| Compound | Space group | Case | Functional | Result | expt. |
|---|---|---|---|---|---|
| AlN | - | - | PBEsol | lattice constant a 3.115 Å; lattice constant c 4.989 Å; density 3.248 g/cm³; mean distance to the nearest neighbour 1.893 Å; shortest distance from Al to its first shell of neighbours 1.893 Å; longest distance from Al to its first shell of neighbours 1.905 Å | a = 3.112 Å (wurtzite, 300 K), density 3.26 g/cm³ (hexagonal, theoretical) |
| alpha-Sn | - | -1% uniaxial strain parallel to [111] | PBEsol | lattice constant a 6.531 Å; density 5.662 g/cm³; mean distance to the nearest neighbour 2.822 Å; shortest distance from Sn to its first shell of neighbours 2.822 Å; longest distance from Sn to its first shell of neighbours 2.830 Å; mean transverse strain 0.269 % | unstrained Sn (grey, diamond, Fd-3m): density 5.75 g/cm³ (298 K); unstrained Sn (α (gray tin, diamond cubic), Fd-3m): a = 6.489 Å (298 K) |
| alpha-GeTe | - | -2% uniaxial strain parallel to [1-100] | r2SCAN | lattice constant a 4.130 Å; lattice constant c 11.14 Å; density 5.986 g/cm³; mean distance to the nearest neighbour 2.784 Å; shortest distance from Ge to its first shell of neighbours 2.784 Å; longest distance from Ge to its first shell of neighbours 3.312 Å | unstrained GeTe (R3m): density 6.14 g/cm³; unstrained GeTe (rhombohedral, R3m): a = 4.156, c = 10.663 Å (hexagonal axes) |
| ordered AlAs0.5Sb0.5 | P-4m2, No. 115 | -1% (001) biaxial strain | PBEsol | lattice constant a 4.141 Å; lattice constant c 5.979 Å; density 4.059 g/cm³; mean distance to the nearest neighbour 2.523 Å; shortest distance from Al to its first shell of neighbours 2.490 Å; longest distance from Al to its first shell of neighbours 2.620 Å | - |
| chalcopyrite CuInTe2 | - | - | PBEsol | lattice constant a 6.183 Å; lattice constant c 12.40 Å; density 6.078 g/cm³; mean distance to the nearest neighbour 2.620 Å | a = 6.179, c = 12.365 Å (chalcopyrite, 298 K), density 6.1 g/cm³ (chalcopyrite) |
| wurtzite GaN | P63mc | - | PBEsol | lattice constant a 3.181 Å; lattice constant c 5.184 Å; density 6.120 g/cm³; mean distance to the nearest neighbour 1.945 Å | a = 3.189, c = 5.186 Å (wurtzite, single crystal, 5e+19 carriers per cm³, 298 K, platelets grown at high pressure, high free-electron concentration, X-ray diffraction), density 6.1 g/cm³ (hexagonal, 293 K) |
| AlBP2 | R3m, No. 160 | +0.8% uniaxial strain parallel to [0001] | PBEsol | lattice constant a 3.498 Å; lattice constant c 17.99 Å; density 2.607 g/cm³; mean distance to the nearest neighbour 2.080 Å; shortest distance from B to its first shell of neighbours 1.973 Å; longest distance from B to its first shell of neighbours 2.110 Å | - |
| gamma-TiAl | - | -2.4% uniaxial strain parallel to [110] | PBEsol | lattice constant a 2.776 Å; lattice constant c 4.071 Å; density 3.964 g/cm³; mean distance to the nearest neighbour 2.776 Å; shortest distance from Ti to its first shell of neighbours 2.776 Å; longest distance from Ti to its first shell of neighbours 2.850 Å | TiAl (tetragonal P4/mmm): a = 2.826, c = 4.074 Å (phase in multiphase Dy-doped Ti-Al alloy, XRD Rietveld refinement); unstrained TiAl (L1_0, P4/mmm): density 3.89 g/cm³ |